Compound	Space group	Theory	ε_1 at 633 nm	Imaginary part of the dielectric function at 633 nm
Al3HfSc4	P4/mmm, tetragonal	DFT-r2SCAN	-3.2	24
IrPtW2	Pmm2, orthorhombic	DFT-r2SCAN	9.2	21
Au6Ca2Ge3	P-62m, hexagonal	DFT-r2SCAN	-6.2	20
Ca4In2Sn5	P2/m, monoclinic	DFT-r2SCAN	-13	19
Al3Ba3Zn8	Immm, orthorhombic	DFT-r2SCAN	-4.7	25
AsBiHf2	R3m, rhombohedral	DFT-r2SCAN	7.3	21
HfTaW4	F-43m, cubic	DFT-r2SCAN	16	34
Au4Ca3In2	C2/m, monoclinic	DFT-r2SCAN	-2.8	14
BaGaPt2Sn	P4/nmm, tetragonal	DFT-r2SCAN	-7.5	15
hexagonal Cu5Yb	P6/mmm, hexagonal	DFT-r2SCAN	-11	9.8
AgNb3S6	P63/mcm	DFT-r2SCAN	11	1.8
Ga4InPd3Sr2	P-4m2, tetragonal	DFT-r2SCAN	-9.9	11